Computed values

| formula | space group | system | method | spacing of the Ru-Ru neighbours stretched most by the load at 0% strain in tension [Å] | spacing of the Ru-Ru neighbours stretched most by the load at 1% strain in tension [Å] | spacing of the Ru-Ru neighbours stretched most by the load at 2.5% strain in tension [Å] | spacing of the Ru-Ru neighbours stretched most by the load at 5% strain in tension [Å] |
|---|---|---|---|---|---|---|---|
| cubic Ru (ruthenium) | #225 | under [100] uniaxial tensile stress | r²SCAN | 2.676 | 2.685 | 2.699 | 2.725 |